Calculated properties

compound; symmetry; theory; result; expt.
NiZnGe; Pnma; DFT (r2SCAN); compression modulus 120 GPa; -
Li2TlBi; Fm-3m; DFT (PBE); "crystallographic density Dx 7.67 g/cm³; energy relative to competing phases -8 meV/atom; atomisation energy per atom 2.32 eV per atom; total density of states (TDOS) at EF 0.011 per eV per atom"; -
MnFe₄Rh₂; I4/mmm; DFT (r2SCAN); "maximum local magnetic moment 3.85 μ_B; spontaneous magnetization 2.18 T; absolute DOS spin polarization at EF 32 %; energy of the lowest non-ferromagnetic order relative to the ferromagnetic state 30 meV per magnetic atom"; -
LiMnPd₂; Fm3̄m; DFT (r2SCAN); magnetization M 1.16 Bohr magnetons per atom; -
KLu₂InTe₄; C2/m; HSEsol; E_f -1.30 eV per atom; -
NbNi₂Be₃; Pmn2₁; DFT (r2SCAN); E_f -0.31 eV per atom; -
MnSnO₄; P2/c; PET-OMat, quasi-harmonic to first order (on a structure that the potential relaxed and DFT didn't); "orientationally averaged coefficient of linear thermal expansion α at 300 K from a machine-learned interatomic potential 6.9 ppm/K; mean linear thermal expansion coefficient from 300 to 1000 K predicted by a machine-learning potential 8.8 ppm/K; thermodynamic Grüneisen parameter at 300 K computed with a machine-learned interatomic potential 1.21"; -
RbInSn₂Se₆; Cmcm; r2SCAN+rVV10; cell volume per atom 32.8 Å³ per atom; -
KFeMoF₆; Cm; r2SCAN+U; "crystallographic density Dx 3.63 g/cm³; energy relative to competing phases 14 meV/atom"; -
CuN2I2; C2/m; DFT (r2SCAN); calculated minimum direct band gap 1.36 eV; -
Ta₂RuOsP₂; Pmc2₁; DFT (r2SCAN); E_f -0.74 eV per atom; -
coesite (SiO₂); C2/c; DFT (r2SCAN); magnetization M 0.00 Bohr magnetons per atom; -
Rb₂NaTaS₄; C2; hybrid DFT (HSE06); calculated minimum direct band gap 3.87 eV; -
β-In₂Se₃; -; r2SCAN+rVV10; magnetization M 0.00 Bohr magnetons per atom; -
SrHgSiS₄; Ama2; r2SCAN+rVV10; E_f -1.17 eV per atom; -
AlF₃; P6̄2c; DFT (r2SCAN); E_f -3.74 eV per atom; AlF3 (R-3c): formation enthalpy -1491 kJ/mol (298 K)
LaPt₃Ag₂; P6/mmm; DFT (r2SCAN); "crystallographic density Dx 13.40 g/cm³; atomisation energy per atom 5.01 eV per atom; total density of states (TDOS) at EF 0.504 per eV per atom"; -
Cs₂PbCl₆; Fm3̄m; an optimally tuned hybrid with spin-orbit coupling; calculated energy band gap 3.84 eV; -
Ba₂PbMnO₆; Fm3̄m; DFT (PBE); compression modulus 123 GPa; -
ScTcSn4; I4/mcm; DFT (r2SCAN); magnetization M 0.00 Bohr magnetons per atom; -
Cs2AgCuF6; Fm-3m; DFT (r2SCAN); spontaneous magnetization 0.00 T; -
TlBiTe₂; R3̄m; HSEsol; calculated energy band gap 0.57 eV; -
beta-Ni₃Sb; -; r2SCAN+rVV10; E_f -0.08 eV per atom; Ni3Sb (δ, Pmmn): formation enthalpy -75.3 kJ/mol
Ni₃Hg₂S₂; I2₁3; DFT (r2SCAN); E_f -0.20 eV per atom; -
Cs₅Ag₂F₈; Immm; DFT (PBE); "maximum local magnetic moment 0.52 μ_B; spontaneous magnetization 0.03 T; energy of the lowest non-ferromagnetic order relative to the ferromagnetic state 0.0 meV per magnetic atom"; -
V₂MoO₈; Cm; hybrid DFT (HSE06); calculated minimum direct band gap 2.74 eV; -
CsRbLi₂Si₄; Imma; hybrid DFT (HSE06); calculated minimum direct band gap 1.32 eV; -
BiMnO(BO₃); Pnma; r2SCAN+U; crystallographic density Dx 6.04 g/cm³; -
NaAgPb₂F₁₁; P1̄; DFT (r2SCAN); E_f -2.08 eV per atom; -
Gd6ZnAl3; Cmm2; DFT (PBE); "maximum local magnetic moment 7.41 μ_B; spontaneous magnetization 2.07 T; absolute DOS spin polarization at EF 11 %; energy of the lowest non-ferromagnetic order relative to the ferromagnetic state 14 meV per magnetic atom"; -
AgBiCr2O6; R3; DFT (r2SCAN); cell volume per atom 11.0 Å³ per atom; -
CsScI3; P63/mmc; hybrid DFT (HSE06); E_f -1.48 eV per atom; -